First-principles data

## NaOsO3 (P21/m), (100) surface
r2SCAN meta-GGA results
E_vac − E_VBM: 2.08 eV